compound	space group	case	theory	remark	result
MgCu$_8$In$_3$	No. 8	-	optB88-vdW	-	DOS near E$_F$ (about ±0.4 eV) 0.346 states/eV per atom
Y$_3$Ge$_2$	No. 127	(100)-oriented surface, 11.3 Å thick film	HISS	-	E$_{vac}$ − E$_F$ 3.05 eV
Fe6Al2B	P-62m	-	LDA	-	net magnetization 1.32 μB per atom
calcium zirconate	No. 63	(010)-oriented surface, 15.5 Å thick film	r²SCAN	-	surface energy per unit area 1.72 J/m^2
Ga$_3$Bi	No. 194	(0001)-oriented surface, 6.9 Å thick film	GGA-PBEsol	doubtful	DOS near E$_F$ (about ±0.2 eV) 0.527 states/eV per atom
Hf$_6$Fe$_5$Co	No. 71	(001)-oriented surface, 19.8 Å thick film	r²SCAN	-	net magnetization 0.25 μB per atom
BaSrPt2Al3	Cm	-	HSE	-	formation energy from the elements -0.87 eV per atom
TiNbMo$_4$Ru$_2$	No. 166	(10$\bar{1}$0)-oriented surface, 6.4 Å thick film	r²SCAN	-	⟨d$_{NN}$⟩ 2.525 Å; separation of the film's two opposite outermost atomic planes 5.547 Å; min. internuclear distance 2.351 Å
CrFe$_5$Ni$_6$	No. 12	(100)-oriented surface, 12.1 Å thick film	BEEF-vdW	doubtful	E$_{vac}$ − E$_F$ 5.16 eV
La$_3$Au$_2$Ag$_3$	No. 189	(10$\bar{1}$0)-oriented surface, 19.3 Å thick film	r²SCAN	-	surface energy per unit area 1.12 J/m^2
TiAlN$_2$	No. 122	neutral V$_{Al}$ center, pure-element reservoirs, 32-atom supercell	LDA	-	formation energy E$_f$ 2.36 eV
TaZn$_7$	No. 225	neutral O$_{i}$ center, 32-atom supercell, Ta-rich conditions	r²SCAN	doubtful	formation energy E$_f$ -0.03 eV
Y$_2$Cu$_2$Ga	No. 65	(100)-oriented surface, 8.1 Å thick film	SG4	-	DOS near E$_F$ (about ±0.2 eV) 0.840 states/eV per atom
Li2LaAlO4	I-42m	Zn substituting for Li, 1 in 8	SevenNet-l3i5 (machine-learned potential)	-	substitution energy E$_{sub}$ 3.56 eV
Hf$_2$Ti$_3$Rh	No. 166	neutral Hf$_{Ti}$ center, pure-element reservoirs, 24-atom supercell	GGA-PBEsol	-	formation energy E$_f$ 0.34 eV
NbMoS$_2$Se$_2$	No. 6	As$_{Se}$ center (site 4 of 4), substituted fraction x = 1/8	r²SCAN+D3(BJ)	-	substitution energy E$_{sub}$ 1.76 eV
Ti$_5$Ni$_4$Pd$_2$Al	No. 44	-	OFR2	-	DOS near E$_F$ (about ±0.4 eV) 0.908 states/eV per atom; spin polarization around the Fermi energy 9.29 %; max. atomic spin moment m$_s$ 0.704 Bohr magnetons
Ba3NiO4	R-3c	Cs substituting for Ba, 1 in 12	WC	-	cell spin magnetic moment 9 Bohr magnetons; max. atomic spin moment m$_s$ 1.385 Bohr magnetons
MnRh2Sb	I4/mmm	(100) surface, 4.1 Å film	r²SCAN+rVV10	-	net magnetization 1.24 μB per atom
ScIn$_4$N$_5$	No. 8	-	optB88-vdW	-	effective mass of electrons 0.14 mₑ
Pd3Se	Cmcm	(110) surface, 13.6 Å film	GGA-PBEsol	-	DOS near E$_F$ (about ±0.2 eV) 0.622 states/eV per atom
Nb3WMo4	P4/mmm	neutral Nb vacancy (site 1 of 2), 32-atom cell, from the pure elements	rMS-RPBEl	doubtful: it includes the strain energy of another functional's geometry	formation energy E$_f$ 4.95 eV
CoPtNiSi3 (cobalt platinum nickel silicide)	R3m, No. 160	neutral missing platinum atom (V_Pt), 24-atom cell	r²SCAN+rVV10	-	DOS near E$_F$ (about ±0.4 eV) 0.476 states/eV per atom
Rh2CuGe	Fm-3m	neutral Cu-on-Ge antisite, 32-atom cell, from the pure elements	r²SCAN	doubtful	formation energy E$_f$ 1.60 eV